Computed values

According to r2SCAN, F occupying the oxygen site in amorphous 2:3:1 In-Ga-Zn oxide (charge +1, as a fluoride ion, with F bonded to Zn at 2.02 Å, Zn at 2.03 Å, Ga at 2.14 Å, In at 2.57 Å) (remark: a learned potential made the glass; a lower form of another sort isn't counted) has a highest local vibrational mode frequency of the defect (harmonic, frozen host) of 372 cm⁻¹ and a Bader charge on that F atom of -0.80 e.

At the r²SCAN+rVV10 level, the P21/c monoclinic phase of Hf₀.₅Zr₀.₅O₂ with N dopants at 3.12% of anion sites and charge-neutralizing O vacancies at 1.56% of sites (film constrained in plane to the (111) net of the polar phase, biaxially strained by -2%, own lowest-energy orientation, alloy modeled by one Hf₁₆Zr₁₆O₆₁N₂ SQS) (remark: not checked against measurements; the monoclinic phase is strongly distorted) shows a shortest pseudocubic lattice parameter of 5.053 Å, an intermediate pseudocubic lattice parameter of 5.157 Å and a longest pseudocubic lattice parameter of 5.344 Å.

According to PBEsol on HSE06 geometries, the V_O–Ba_Hf center in baddeleyite-type HfO₂ (charge -1, spin 1/2, on the O site with 3 Hf at a mean 2.08 Å, about C1 symmetry, nucleus: O with 4 Hf at 2.17 to 2.27 Å, 2.19 Å from the atom with the most spin) has an isotropic ¹⁷O hyperfine constant A_iso of -22.1 MHz, an A_dip(¹⁷O) (A∥ = A_iso + 2A_dip) of -5.49 MHz, an e²qQ/h for ¹⁷O of 0.50 MHz and a net spin within the atom's Voronoi cell of 0.093 electrons.

At the r²SCAN+rVV10 level, the reaction Mn(NMe2)2* → Mn vacancy + Mn(NMe2)2(g) at a top Mn atom (originally bonded to 5 Cl) on MnCl₂(10-14) slab (A = 1.58 nm² per surface cell) (remark: not checked against measurements) shows an E_des(etch product) of 3.35 eV.

At the DLPNO-CCSD(T)/CBS//B3LYP-D4 plus ωB97M-V/SMD solvation with no outer waters level, the reaction [Ru(C₂H₇NO)(H₂O)₄]²⁺ + C₂H₇NO ⇌ [Ru(C₂H₇NO)₂(H₂O)₂]²⁺ + 2 H₂O in aqueous solution (ligand, in any protonation state: ethanolamine) (remark: the same calculation in ωB97M-V/SMD missed its lab check; the method's mean absolute error on like measurements is 9.5 log units) shows a log10 of the complex formation constant at 25 °C of 12.7.

At the optB88-vdW//rev-vdW-DF2 level, the elementary step MoO₂F₂* → MoO₂F* + F* on C₂H₅-covered Mo(110) with 3.6 preadsorbed C₂H₅ per nm² (lateral cell area: 1.12 nm²) (remark: the same calculation in rev-vdW-DF2 missed its lab check on clean surfaces' barriers) shows a reaction barrier measured from the adsorbed reactant of 0.49 eV, an apparent activation barrier, referenced to the gas-phase reactant of -3.56 eV and a ΔΔE_TS (covered − clean, each vs. gas phase) of 0.11 eV.

At the LAK on r²SCAN geometries level, a Ga atom (bonded to 4 O; to 6 O without the defect; 2.07 Å from the defect) at an O vacancy (charge +2; the missing O was bonded to 2 In and 1 Ga; nearest metals Ga at 2.1 Å, In at 2.5 Å, In at 2.7 Å, In at 3.1 Å and In at 3.2 Å) in amorphous In-Ga oxide (In:Ga = 3:1) (remark: such values missed their lab check; a learned potential made the glass) shows a ⁷¹Ga QCC (C_Q) of 17.5 MHz.

At the PBEsol level, interstitial Cl at the dislocation whose line lies at 60° to its 1/2⟨110⟩ Burgers vector in Au (Fm-3m) (1/2⟨110⟩(111) slip system, dislocation line along ⟨110⟩, one defect every 8.7 Å along the dislocation) (remark: the same calculation in r2SCAN missed its lab check in other metals) shows a defect–dislocation binding energy, positive for attraction of 2.26 eV.

According to harmonic transition-state theory on optB88-vdW//rev-vdW-DF2, the reaction Ni(tmeda)Cl2* → Ni(CH3N(CH2)CH2CH2N(CH3)CH3)Cl2* + H* on Al/Ni-terminated NiAl(110) precovered with 11.0 H per nm² (1.64 nm² cell, tmeda: tetramethylethylenediamine) (remark: the same calculation in rev-vdW-DF2 missed its lab check on clean surfaces' barriers; any barrier to entering the layer is left out; may be too fast, as any rise to the separated fragments isn't counted) has a log10(reaction probability per collision from the gas) at 300 °C, site blocking by the layer ignored of -1.1.

At the PBEsol ΔSCF on r²SCAN+rVV10 geometries level, a C atom (bonded to H, 2 C and Ru; C-C 1.50 to 1.54 Å, C-Ru 2.15 Å; one of 2 alike) of intact adsorbed (benzene)(1,3-cyclohexadiene)ruthenium on clean Co(0001) (θ = 1.19 nm⁻²) (remark: not checked against measurements; partly dissociated, with a bond stretched by over 18%) shows a core-level C 1s binding-energy shift (relative to C bonded to H, 2 C and Ru in gaseous Ru(C6H6)(chd), C-C 1.43 to 1.52 Å, C-Ru 2.16 Å, after adding the adsorbate-free surface's work function) of -0.30 eV.

At the LDA level, anatase-type TiO₂ with Ti-site co-doping by 1 Mg and 1 W per 16 formula units (zero-stress geometry, most favorable configuration found, SG Pmm2, directions from the ideal anatase cell, a ≤ b) (remark: not checked against measurements; includes local shifts around the defects) shows an average Ti polar off-centering along a of 0.000 Å, a site-averaged Ti polar displacement δ_b of 0.000 Å, an average polar displacement of Ti along c of 0.008 Å and an ionic polarisation (point-charge model, formal valences) of 1.9 μC cm⁻².

According to HSE06, interstitial H near the interface of amorphous HfO2 on amorphous In2O3 (3.4 Å into the amorphous HfO2 from interface 1, bonded to 1 O at charge +1, bonded to 2 Hf at charge -1, Fermi level at the VBM of amorphous In2O3, against H2 molecules) (remark: one site in one model; not checked against measurements) has a formation energy, charge state 0 of 2.47 eV.